DFT results

Calculations on BaPt3P (space group P4mm, tetragonal) with r2SCAN meta-GGA yield a volume per atom of 20 Å³ per atom.
Calculations on RhIrCu4 (space group P4/mmm, tetragonal) with BEEF-vdW yield a calculated band gap of 0.0 eV.
With DFT (PBEsol), we obtain for CdBeSSe (space group P3m1, trigonal) (remark: doubtful) a mean clamped-ion dielectric constant of 6.549 and a n_avg (long-wavelength limit, mean over directions) of 2.559.
With r2SCAN+D3(BJ), we obtain for CdI2-type SiS2 (under an applied pressure of 1.5 GPa) a lowest zone-center optical phonon frequency (negative if imaginary) of 247.8 cm⁻¹, an orientation-averaged phonon thermal conductivity at 300 K of 29.03 W m⁻¹ K⁻¹, a lattice contribution to the thermal conductivity normal to the c axis at 300 K of 40.77 W m⁻¹ K⁻¹, a lattice thermal conductivity parallel to c (300 K) of 5.556 W m⁻¹ K⁻¹ and an isotopically pure lattice thermal conductivity κ_pure at 300 K, averaged over x, y and z of 29.54 W m⁻¹ K⁻¹.
With HSE06+D3, we obtain for YOI (space group R-3m, rhombohedral) a density ρ of 5.430 g cm⁻³, an average nearest-neighbor distance of 2.532 Å, an a-axis length of 3.891 Å, a lattice parameter c of 32.44 Å and a mean bond length between the I site and its 3 nearest neighbours of 3.121 Å.
Calculations on AlNbO4 (space group Cmmm, orthorhombic) (under biaxial strain of +1% in the (100) plane) with MACE-MPA-0+D3(BJ) (machine-learned potential) yield a volume per atom of 11 Å³ per atom.
With r2SCAN meta-GGA, we obtain for BaHfP2O8 (space group P-3m1) (-0.75% biaxial strain in the (0001) plane) a strain energy of 1.251 meV atom⁻¹ and a mean in-plane stress (negative in compression) of -1.790 GPa.
Calculations on YSeI (space group Pmmn, orthorhombic) with rVV10 yield a volume per atom of 35 Å³ per atom.